With r2SCAN+rVV10, we obtain for Ca2ZrN2 (space group P-3m1) a density of 3.85 g/cm³, an energy above competing phases of 59 meV/atom, a cohesive energy of 5.41 eV/atom and a states at Fermi level of 0.34 per eV per atom.

Calculations on the (112) surface of TiVP (space group Pnma) with DFT-r2SCAN yield a work function of 4.05 eV.

With DFT-r2SCAN, we obtain for GeSiS4 (space group I-4) a calculated band gap of 2.80 eV.

Calculations on V_Cu^{0} in AgCuHgGeTe4 (space group I-4) with r2SCAN+rVV10 yield a change of the net moment by a vacancy of 0.00 μB.

With the study of a defect in HSE06 (with r2SCAN's lattice and size correction), we obtain for Rh_Zn in ZnBe2Se3 (space group Cc) a defect's donor level by HSE06, below the conduction-band bottom of 2.80 eV, a defect's acceptor level by HSE06, above the valence-band top of 1.60 eV and a defect's deepest level by HSE06, from the nearer band edge of 1.60 eV.

Calculations on Sc5Ru6Sn (space group P-3m1) with DFT-r2SCAN yield a volume of 16.3 Å³ per atom.

Calculations on MgFeGaO4 (space group Imma) with r2SCAN+U yield a volume of 10.6 Å³ per atom.

Calculations on Cs4MnF6 (space group R-3c) with r2SCAN+U (remark: the magnetic order is undecided) yield a net moment of 0.45 μB per atom.

Calculations on Hf3FeN (space group Cmcm) with DFT-r2SCAN yield a largest atomic moment of 1.62 μB, a magnetisation of 0.00 T, a size of the spin polarisation at Fermi level of 0.00 % and a lead of parallel spins over the best other order of -62 meV per magnetic atom.

Calculations on YTa(PO4)2(SO4) (space group Cc) with DFT-r2SCAN yield an energy of formation of -2.59 eV per atom.

Calculations on Sr7CaSn8F48 (space group Fm-3m) with r2SCAN0 yield a calculated band gap of 9.59 eV.

Measurements on LiTaO3 (hexagonal, R3c) find a formation enthalpy of -1419.2 kJ/mol (298 K). With DFT-r2SCAN, we obtain for lithium tantalate (space group Pnma) an energy of formation of -2.83 eV per atom.

With DFT-HSE06, we obtain for Ba3Ga2N4 (space group Pnna) a calculated band gap of 2.67 eV.

Calculations on Sn5Se2I6 (space group C2/m) with r2SCAN+rVV10 yield a calculated band gap of 1.50 eV.

With DFT-r2SCAN, we obtain for the (312) surface of V6AuAl (space group Pm-3) a surface energy of 2.42 J/m².

Calculations on Sc5Se7 (space group C2/m) with DFT-r2SCAN yield a surface energy of the lowest termination of the easiest face of 0.31 J/m² and a work function of the lowest termination of the easiest face of 4.19 eV.

Calculations on Ba6Nb5S17 (space group P1) with DFT-r2SCAN yield a volume of 25.2 Å³ per atom.

Calculations on Ca2Sn3O8 (space group R-3m) with DFT-HSE06 yield an energy of formation of -2.15 eV per atom.

With DFT-r2SCAN, we obtain for Hf2C (space group R-3m) a net moment of 0.00 μB per atom.

With r2SCAN+rVV10, we obtain for BaCa2(AsO4)2 (space group C2/c) an energy of formation of -2.53 eV per atom.

Calculations on TiWRe2 (space group Fm-3m) with DFT (LDA) yield a bulk modulus of 323 GPa.

Calculations on the (101) surface of Ga16Ge7SiS8 (space group I-4) with DFT-r2SCAN (remark: may be polar) yield a surface energy of 0.82 J/m².

With G0W0 with the Bethe-Salpeter equation (from r2SCAN), we obtain for Ca2CeO4 (space group Pbam) (remark: estimated for the indirect exciton, with the direct one at 3.69 eV) a calculated optical gap by G0W0 and the Bethe-Salpeter equation of 3.56 eV.

Calculations on Au2GeO3 (space group P212121) with DFT-HSE06 yield a calculated least direct gap of 1.68 eV.